Computed values

HSE06 gives near-interfacial nitrogen vacancy in the Al2O3/Al0.25Ga0.75N(0001) system (interface 2: N-polar Al0.25Ga0.75N(000-1) against Al2O3, site 6.1 Å into Al0.25Ga0.75N with 4 Ga neighbours) (remark: one site in one model; this method missed its lab check; includes rebonding) a mass-weighted displacement ΔQ between the charge states (+1/-1) of 9.0 amu^½ Å.
transition-state theory on PBEsol with r²SCAN+rVV10's prefactor predicts that an isolated Si adatom on Rh(100) (remark: the same calculation in r2SCAN+rVV10 missed its lab check on barriers; the prefactor is assumed, and may be tenfold off) has a rate per path of exchange with a surface atom (25 °C) of 2.5e-06 s⁻¹, a rate per path of exchange with a surface atom (100 °C) of 0.013 s⁻¹, a rate per path of exchange with a surface atom (250 °C) of 230 s⁻¹ and a rate per path of exchange with a surface atom (400 °C) of 52000 s⁻¹.